Simulation summary

## amorphous In-Ga-Zn oxide (In:Ga:Zn = 2:3:1), O atom (bonded to 1 In and 2 Ga; 2.75 Å from the defect) at an O vacancy holding one H (charge -1; as H on metal; the missing O was bonded to 2 In, 1 Ga and 1 Zn; nearest metals In at 1.7 Å, Zn at 2.2 Å, Ga at 2.3 Å, In at 3.1 Å and Ga at 3.4 Å)
r2SCAN results
remark: such values missed their lab check; a learned potential made the glass; it may ionize in a larger cell; metals trap two of the electrons, and in HSE06 such forms are almost never as stable as charge +1
¹⁷O quadrupole coupling constant (C_Q): 5.14 MHz
asymmetry parameter η of the electric field gradient tensor: 0.39

## (100) LiF surface, ligand transfer F* + SiCl(CH3)3 → Cl* + SiF(CH3)3, which hands Cl to a top Li atom (originally bonded to 5 F), surface area of 1.18 nm² per cell
transition-state theory on rev-vdW-DF2//r2SCAN+rVV10 results
remark: r2SCAN+rVV10 missed its lab check on barriers; the products lie above the transition state
log10 of the rate constant (s⁻¹) from the adsorbed state at 150 °C: -3.3
log10 of the rate constant (s⁻¹) from the adsorbed state at 250 °C: -0.2
log10 of the rate constant (s⁻¹) from the adsorbed state at 350 °C: 1.9

## α-quartz SiO₂(0001) with 9.7 geminal silanols per nm², band of the Si-O stretch of OH bonded to Si (3 modes per cell) at the reacting site before the step O-H* + SiMe3(NMe2) → O-SiMe3* + HNMe2, in-plane cell area of 1.4 nm²
rev-vdW-DF2 results
mean bond length ⟨r⟩ of the stretching bonds: 1.638 Å

## a-As₂Se₃, reaction Se-Se + HF → Se-F + H-Se of one molecule with one Se-Se bond, bond length 2.33 Å at one typical site, Se under attack bonded to 1 Se and 1 As, leaving Se to 1 Se and 1 As, inclined 103° to the bond
r2SCAN+rVV10 results
remark: this method missed its lab check on reaction energies; a learned potential made the glass
net reaction energy E_rxn (reference: molecule in vacuum and empty glass matrix, negative values favorable): 1.42 eV

## Co diffusion along the Σ13 (431)[-111] symmetric tilt grain boundary in fcc Cu
r2SCAN results
remark: this method missed its lab check
energy of Co in the substitutional position above its ground-state configuration there: 0.00 eV
energy of substitutional Co paired with an Cu-site vacancy, relative to the lowest-energy Co state there: 0.13 eV
ΔE of the Co interstitial or interstitialcy vs. the most stable Co configuration there: 0.12 eV

## amorphous InZnO_x (In/Zn = 2/1), In atom (with a share of the trapped electrons; neighbours O at 2.12, 2.19, 2.19, 2.32 and 2.34 Å; nearest metal In at 2.87 Å; 2.07 Å from the defect) at an O vacancy holding one H (charge -1; as H on metal; the missing O was bonded to 3 In; nearest metals In at 1.8 Å, In at 2.1 Å, In at 2.7 Å, In at 3.5 Å and In at 3.6 Å)
r2SCAN ΔSCF results
remark: not checked against measurements; a learned potential made the glass; it may ionize in a larger cell; metals trap two of the electrons, and in HSE06 such forms are almost never as stable as charge +1; without the cell's charged background, about 0.2 eV higher per unit of positive charge
XPS chemical shift ΔEb of the In 3d level relative to its mean in the defect-free film: -0.70 eV

## hafnium zirconate in P2₁, no. 4, substitutional platinum impurity at the zirconium site, ordered phase of the alloy
r2SCAN with HSE06 band edges results
zero-phonon energy for electron capture at a centre of charge 0: 2.88 eV
relaxation energy for electron capture in charge state 0: 1.63 eV
mean phonon energy of the q → q − 1 electron-capture transition with q = 0: 54 meV
lower bound on the Huang–Rhys factor S for electron capture in charge state 0: 30.1
classical barrier for nonradiative electron capture in the 0 charge state: 0.24 eV
PL FWHM (300 K, electron capture, initial charge 0): 0.79 eV

## gallium monoarsenide, arsenic on the gallium site neighboring a substitutional oxygen impurity at the arsenic site, charge 0, spin 1/2, about C3v symmetry, nucleus: As with 3 As at 2.49 Å, part of the defect and with the most spin
PBEsol on HSE06 geometries results
remark: this charge is never the stable one; the cell is far too small for this state; the isotropic part lacks core polarization; in a test radical the isotropic part was over 25% off the all-electron value
A_iso(⁷⁵As): 479 MHz
axial component T of the As-75 hyperfine tensor (A∥ = a_iso + 2T): 13.5 MHz

## diamond-cubic Ge in Fd-3m, S on Ge's site next to interstitial F, at the measured lattice, charge +1, atom: S with 4 Ge at 2.45 to 3.00 Å, part of the defect
r2SCAN results
net Bader charge on S in the ground state: -0.77 e

## SiH2(NEt2)2 adsorbed on bare Pd(111), non-dissociative adsorption, θ = 0.61 nm⁻²
vdW-DF2 results
remark: the same calculation in r2SCAN+rVV10 missed its lab check; at best metastable, as a reacted form is lower in r2SCAN+rVV10
adsorption energy (negative if bound): -1.00 eV

## gaseous BMe2(NMe2), name: (dimethylamino)dimethylborane
G0W0@ωB97X-D3(BJ)//ωB97X-D3(BJ) results
EB of occupied level 1 (numbered from the HOMO, degenerate levels grouped): 9.3 eV
EB of occupied level 2 (numbered from the HOMO, degenerate levels grouped): 10.8 eV
EB of occupied level 3 (numbered from the HOMO, degenerate levels grouped): 12.2 eV
EB of occupied level 4 (numbered from the HOMO, degenerate levels grouped): 12.9 eV
EB of occupied level 5 (numbered from the HOMO, degenerate levels grouped): 13.3 eV
EB of occupied level 6 (numbered from the HOMO, degenerate levels grouped): 13.6 eV

## monoclinic HfO2 in P21/c, W on Hf's site next to a vacancy of Hf, net spin 0 μB at charge -2 and 1 μB at charge -3
HSE06 results
remark: such energies were too low in their lab check
Eem for electron capture at q = -2 (vertical, if radiative): 0.81 eV
E_abs for electron photoemission to the conduction band from q = -3 (vertical): 2.75 eV

## Cl/Si(111), coverage 15.6 Cl nm⁻², adsorbed on the clean 2×2 adatom/rest-atom reconstruction, reaction HCl(g) → Cl(surface) + 1/2 H2(g), surface area of 1.53 nm² per cell
rev-vdW-DF2//r2SCAN+rVV10 results
remark: r2SCAN+rVV10 missed its lab check on metals; a rebuilt layer, which a real surface needn't reach
mean reaction energy between zero coverage and this coverage: -1.03 eV

## amorphous Ga-Zn oxide (Ga:Zn = 1:1), O atom (of those within 4 Å) whose 1s level changes most at an O vacancy (charge +2)
r2SCAN with a full core hole results
remark: such values missed their lab check; a learned potential made the glass; most sites include a lasting rearrangement of the glass
O K-edge XAS onset shift versus the same atom in the defect-free cell, averaged over 5 sites with 3 Ga neighbours: 0.16 eV
E_onset(defect) − E_onset(defect-free) for the O K edge of the same atom, averaged over the 5 sites bound to 3 Ga and 1 Zn: 0.27 eV
E_onset(defect) − E_onset(defect-free) for the O K edge of the same atom, averaged over the 7 sites bound to 1 Ga and 2 Zn: -0.54 eV
mean O K-edge XAS centroid shift over 36 sites, relative to the same atom in the defect-free structure: -0.04 eV
ΔE_centroid (O K-edge XAS, same atom with defect minus without, min over 36 sites): -0.54 eV
first-moment (centroid) shift ΔE of the O K-edge absorption versus the same atom in the defect-free host, highest of 36 sites: 0.59 eV

## amorphous InZnO_x (In/Zn = 1/2), Zn atom (bonded to 5 O at 1.93 to 2.24 Å), melt-quench model no. 7, without defects
HSE06 on r2SCAN geometries results
remark: such values missed their lab check; a learned potential made the glass
⁶⁷Zn quadrupolar coupling constant C_Q: -29.6 MHz

## gallium monophosphide, substitutional nitrogen impurity at the phosphorus site neighboring a substitutional oxygen impurity at the phosphorus site, charge 0, spin 1/2, about Cs symmetry, nucleus: P with 4 Ga at 2.35 to 2.43 Å, 2.43 Å from the atom with the most spin, mean of 2 alike
HSE06 results
remark: the isotropic part lacks core polarization
³¹P principal hyperfine coupling constant (smallest in magnitude): 123 MHz
middle principal phosphorus-31 HFC value by magnitude: 126 MHz
strongest principal phosphorus-31 hyperfine coupling: 186 MHz

## gaseous Mg(iPr)Cl, name: chloro(isopropyl)magnesium
binary-encounter-Bethe (BEB) theory on G0W0 levels//ωB97X-D3(BJ) results
remark: not checked against measurements
70 eV total electron ionisation (EI) cross-section: 15.6 Å²
100 eV total electron ionisation (EI) cross-section: 14.8 Å²
200 eV total electron ionisation (EI) cross-section: 11.3 Å²
500 eV total electron ionisation (EI) cross-section: 6.40 Å²
1000 eV total electron ionisation (EI) cross-section: 3.83 Å²

## reaction Al(N(CH3)2)I* → AlI* + N(CH3)2* on Al/Cu-terminated θ-CuAl2(101)
rev-vdW-DF2 results
transition-state Al–N bond length for the bond being broken: 2.95 Å
abs(ν_imag) at the TS, rigid slab: 34 1/cm
q_Bader(ads) at the TS: -0.51 e
zero-point energy contribution to the forward activation barrier: -0.04 eV

## amorphous 1:1:4 indium-gallium-zinc oxide, H atom (neighbours Zn at 1.67 Å (which has 3 O), Zn at 1.67 Å (3 O); nearest O at 2.64 and 2.73 Å) at an O vacancy holding two H (charge 0; as two H on metals; the missing O was bonded to 2 In and 2 Zn; nearest metals In at 2.0 Å, Zn at 2.1 Å, Zn at 2.2 Å, In at 2.9 Å and Ga at 3.1 Å)
r2SCAN results
remark: such values missed their lab check, which had only other elements; a learned potential made the glass
C_Q(²H): 0.071 MHz
asymmetry parameter η of the electric field gradient tensor: 0.30

## aqueous conversion of [Cu(NH3)4(H2O)]³⁺ (square pyramidal, singlet) to [Cu(NH3)4(H2O)2]³⁺ (octahedral, triplet), liquid water as the balancing species
LC-ωPBE-D3(BJ)/SMD//B3LYP-D4 with no outer waters results
remark: not checked against measurements
standard Gibbs free energy change at 25 °C: 34.2 kJ mol⁻¹

## cubic Y2O3 in Ia-3, Bi on Y's site, on the Y site with 6 O neighbours at a mean 2.28 Å, net spin 1 μB at charge -1 and 0 μB at charge -2, in a metastable form at charge -2
r2SCAN results
remark: one charge is never the lowest (negative U); such energies were too low in their lab check
E_abs for electron photoemission to the conduction band from q = -2 (vertical): 1.93 eV

## Nd-doped polar orthorhombic ZrO₂ (Pca2₁) with Nd on 6.25% of cation sites and charge-compensating vacancies on 1.56% of O sites, (111) layer under equibiaxial strain of +2%, one Zr₃₀Nd₂O₆₃ special quasi-random cell, domain-wall-free polarization reversal through the tetragonal phase
LDA results
remark: the same calculation in r2SCAN+rVV10 missed its lab check; probably an upper bound; the tetragonal structure is distorted; real films switch at far lower fields
intrinsic coercive field from the maximum slope of the switching path, forward: 8.6 MV/cm
theoretical intrinsic coercivity from the steepest slope of the polarization-reversal path, backward: 5.5 MV/cm

## amorphous InGaZnO₄ with 6.9 OH/nm², band of the O-H stretch of weakly hydrogen-bonded OH bonded to In and Zn (one mode per cell) at the reacting site after the step O-H* + O-SiH2(NEt2)* → (O)2SiH2* + HNEt2 (earlier: SiH2(NEt2)2 binds at O-H and loses NEt2 as HNEt2), in-plane cell area of 1.2 nm²
r2SCAN+rVV10 results
remark: such values missed their lab check in r2SCAN+rVV10; one small patch, and a learned potential made the glass; the product may have lower forms
harm. freq.: 3718 1/cm
harmonic frequency with H replaced by D: 2708 1/cm

## the second transition state in the aqueous cleavage of the Sn-O bond of Sn(OH)3-OSn(OH)3 (a cluster model of SnO2) by F⁻, 4 further explicit waters, etchant at 1 mol/L, a path on which the metal first binds the new group; at this point: Sn-O breaks
B3LYP-D4/C-PCM results
internuclear distance of the scissile Sn–O bond to the leaving group: 3.185 Å
magnitude of the unstable-mode frequency: 54 1/cm